DFT results

DFT-PBE run on (001) TaNO surface (space group C2/m, #12), slab thickness = 19.2 Å finished: CBM depth below vacuum = 4.34 eV